First-principles data

monoclinic Ta2Ru2IrCo3 in C2/m by DFT-PBEsol => Debye temperature from elastic wave velocities 443.2 K
trigonal TlCdRhI6 in P312 by DFT-PBEsol => Debye temperature from elastic wave velocities 104.6 K